Within DFT (r2SCAN), an O atom (bonded to 1 In and 2 Zn; 3.48 Å from the defect) at interstitial H (charge +1; as a hydroxyl; nearest metals In at 2.6 Å, In at 2.6 Å, In at 3.0 Å, Ga at 3.0 Å and Zn at 3.3 Å) in InGaZnO₄ (amorphous, low density, 4.75 g/cm³) (remark: such values missed their lab check; a learned potential made the glass) is found to have a nuclear quadrupole coupling constant C_Q of ¹⁷O of -3.52 MHz and an electric field gradient asymmetry parameter of 0.73.